Calculations on the surface reaction Mo(CH2CHCHCH2)2(CH2CHCCH2)_ads → Mo(CH2CHCHCH2)2_ads + CH2CHCCH2_ads over Mo(110) with rev-vdW-DF2 (remark: this method puts whole depositions too far uphill) yield a reaction energy (each species adsorbed separately) of -0.85 eV.